{"compound": "monoclinic LaY7O12", "space_group": "C2/c", "system": "holes", "method": "r2SCAN + SOC", "remark": "The holes are so heavy that they may hop rather than move in bands, which the calculation assumes", "peak τ-scaled power factor σS²/τ at 300 K [×10¹⁰ W/(m K² s)]": 12, "peak τ-scaled power factor σS²/τ at 600 K [×10¹⁰ W/(m K² s)]": 15, "peak τ-scaled power factor σS²/τ at 900 K [×10¹⁰ W/(m K² s)]": 16}